First-principles data

TASK gives an O vacancy near the Al₂O₃/In-terminated InP(001) interface (4.6 Å into the amorphous Al2O3 from interface 1, the upper cation-terminated (001) face of InP against Al2O3, at a site bonded to 3 Al) (remark: one site in one model; one charge is only metastable; a charge may be bound only by the small cell; a lower structure may be missing; the same calculation in HSE06 missed its lab check) a transition level above valence band of InP (+2/+1) of 2.94 eV and a transition level above valence band of InP (+2/0) of 2.76 eV.